First-principles data

compound & system & theory & remark & oxygen K-edge photoabsorption onset (defined by σ reaching 0.25 Mb) [eV] & normalized first moment of the O K-edge XAS spectrum over 528–548 eV [eV] & location of the 1st of 4 maxima in the O K-edge absorption cross-section [eV] & O K-edge absorption peak energy (2nd of 4 peaks) [eV] & energy position of peak 3 of 4 in the O K-edge absorption spectrum [eV] & energy of the 4th of 4 peaks in the oxygen K-edge X-ray absorption spectrum [eV] \\
\hline
non-crystalline In–Ga–Zn oxide with [In]:[Ga]:[Zn] = 2:1:3 & O atom (neighbours Zn at 2.08 Å (which has 4 O), In at 2.11 Å (4 O), In at 2.11 Å (5 O), In at 2.35 Å (6 O); 1.98 Å from the defect) at an O vacancy (charge +2; the missing O was bonded to 2 In and 2 Zn; nearest metals Zn at 2.1 Å, In at 2.3 Å, In at 2.3 Å, Zn at 2.4 Å and Zn at 3.5 Å), broadened by 1 eV, energy scale aligned to the experimental peak of ZnO & LAK with a full core hole on r²SCAN geometries & such values missed their lab check; a learned potential made the glass & 531.28 & 538.34 & 533.0 & 535.3 & 539.3 & 543.0 \\